First-principles data

| crystal | symmetry | case | expt. | method | remark | result |
|---|---|---|---|---|---|---|
| Sr2MnTe2F2 | P-4m2 | - | - | HSEsol | - | calculated largest energy gap near the Fermi level 2.519 eV; calculated energy separation between the highest filled and lowest empty states 2.519 eV; largest on-site spin moment 4.521 Bohr magnetons |
| monoclinic Mn3FeB3C | Pm, no. 6 | - | - | MACE-MPA-0 (machine-learned potential) | - | compression modulus 231 GPa |
| tetragonal Au6Ag | P4/mmm, no. 123 | Zn-for-Ag substitution, 1 in 4 | - | SevenNet-l3i5 (machine-learned potential) | - | substitutional energy -0.6 eV |
| cubic Ta2WRu | Fm-3m, no. 225 | neutral W monovacancy, 32-atom cell | - | DFT (r2SCAN) | - | N(E) within ~0.4 eV of E_F 0.367 states/eV per atom |
| (001)-oriented orthorhombic ScTiIr surface | Pnma, no. 62 | 7.7 Å film | - | DFT (r2SCAN) | - | calculated band gap E_g 0.0 eV |
| (11-20)-oriented hexagonal PtNi2Cu3 surface | P-6m2, no. 187 | 7.7 Å film | - | hybrid DFT (HSE06) | - | net magnetic moment μ 0.2 μ_B/atom |
| MnAsS4 | - | Si-for-As substitution in a sheet, 1 in 6 | - | hybrid DFT (HSE06) | - | N(E) within ~0.4 eV of E_F 0.147 states/eV per atom; spin polarisation near the Fermi level 1.70 %; net magnetic moment of the simulation cell (spin only) 14.01 Bohr magnetons; largest on-site spin moment 3.220 Bohr magnetons |
| (100)-oriented tetragonal NaLi2CrO4 surface | I-42m, no. 121 | 5.0 Å film | - | WC | - | ionisation energy 3.7 eV |
| Zn3HgGe2Te8 | C2 | - | - | BLYP+D3 | doubtful: it includes the strain energy of another functional's geometry | enthalpy of formation -0.2 eV atom⁻¹ |
| (11-20)-oriented rhombohedral ordered Mg0.4Cd0.6S0.6Te0.4 surface | R3m, no. 160 | 6.4 Å film | - | DFT (r2SCAN) | - | calculated E_g^dir 2.207 eV |
| (010)-oriented monoclinic Ti4CoAl3 surface | Cm, no. 8 | 7.5 Å film | - | DFT (LDA) | - | N(E) within ~0.2 eV of E_F 1.116 states/eV per atom |
| trigonal ordered Ga0.25Al0.75P0.5As0.5 | P3m1, no. 156 | - | - | DFT (r2SCAN) | - | a-axis length 3.931 Å; length of lattice vector c 12.94 Å |
| (100)-oriented tetragonal BaGaSbF surface | P4/nmm, no. 129 | 7.2 Å film | - | TM | doubtful: it includes the strain energy of another functional's geometry | surface energy per unit area 0.5 J/m^2 |
| cubic BaW4O12 | Im-3m, no. 229 | Sn-for-W substitution, 1 in 8 | - | r2SCAN+SOC | doubtful | substitutional energy 2.5 eV |
| tetragonal ordered Sc0.375Ga0.625N | I-4m2, no. 119 | - | - | DFT (PBEsol) | - | effective mass of electrons 0.26 m0 |
| tetragonal cadmium oxide | I4/m, no. 87 | - | CdO (fcc, Fm-3m): formation enthalpy = -258.2 kJ/mol, or -1.338 eV/atom (298 K) | hybrid DFT (HSE06) | - | enthalpy of formation -1.0 eV atom⁻¹ |
| (110)-oriented orthorhombic La2InGe surface | Amm2, no. 38 | 9.4 Å film | - | HISS | doubtful: it includes the strain energy of another functional's geometry | surface energy per unit area 0.8 J/m^2 |
| trigonal Mg3La3Ir2Au | P31m, no. 157 | neutral antisite Mg on the Ir sublattice, 27-atom cell | - | DFT (PBEsol) | - | average outward displacement of the defect's nearest neighbors 0.136 Å; largest host-atom relaxation distance 0.182 Å |
| Sc5HfN4 | - | (100) film, about 13 Å thick (on the ordered crystal's own axes), with Al for the outermost Sc | - | DFT (r2SCAN) | - | WF 3.6 eV |
| orthorhombic ordered LiTa0.5Nb0.5O3 | Pmm2, no. 25 | P-for-O substitution (next to 1 Nb), 1 in 18 | - | DFT (PBEsol) | - | substitutional energy 6.2 eV |
| Mg2ZrTiO6 | R3 | - | - | hybrid DFT (HSE06) | - | enthalpy of formation -3.2 eV atom⁻¹ |
| hexagonal Ti4AlN3 | P6_3/mmc, no. 194 | P-for-N substitution (site 2 of 2), 4.17% P | - | HISS | - | calculated energy separation between the highest filled and lowest empty states 0.000 eV |
| monoclinic Zr3Nb2CN4 | Cm, no. 8 | neutral antisite C on the N sublattice (site 1 of 4), 30-atom cell | - | HISS | - | N(E) within ~0.4 eV of E_F 0.290 states/eV per atom |
| orthorhombic Ti2N2O | Cmc2_1, no. 36 | - | - | SevenNet-l3i5 (machine-learned potential) | - | average volume per atom 17 Å3/atom |
| trigonal ordered Mg0.5Cd0.25Hg0.25Te | P3m1, no. 156 | - | - | hybrid DFT (HSE06) | - | calculated band gap E_g 1.3 eV |
| (110)-oriented tetragonal ordered MoGe0.5Si1.5 surface | P4mm, no. 99 | 9.1 Å film | - | hybrid DFT (HSE06) | - | WF 4.2 eV |
| NaCl-type gallium nitride | - | Ta-for-Ga substitution, 1 in 27 | undoped GaN (adamantine): band gap = 3.4 eV (300 K) | hybrid DFT (HSE06) | - | calculated largest energy gap near the Fermi level 1.874 eV; calculated energy separation between the highest filled and lowest empty states 0.000 eV |
| In3Ga3N5As | Cm | S substituting for N (site 4 of 5), 1 in 15 | - | r2SCAN+D4 | - | N(E) within ~0.4 eV of E_F 0.083 states/eV per atom |
| VCo3 | R-3m | (0001) surface, 8.0 Å film | - | MEAM (force field) | - | surface energy per unit area 2.1 J/m^2 |
| trigonal ordered PdSe0.25S1.75 | P3m1, no. 156 | - | - | vdW-DF-C09 | - | N(E) within ~0.4 eV of E_F 0.346 states/eV per atom |
| (100)-oriented tetragonal CaFeCoC2 surface | I-4m2, no. 119 | 6.8 Å film | - | hybrid DFT (HSE06) | - | electron affinity χ 4.1 eV |
| trigonal Sn6Ge5Si | P3m1, no. 156 | neutral Ge monovacancy (site 1 of 5), 36-atom cell, from the pure elements | - | PET-MAD-S 1.6 (machine-learned potential) | - | defect formation energy 0.7 eV |